DFT results

Compound	Space group	Theory	Atomic volume [A^3/atom]
ordered In0.75Al0.25N	Pm	revPBE0	14.2
GaAl2N2As	Cm	r²SCAN	13.9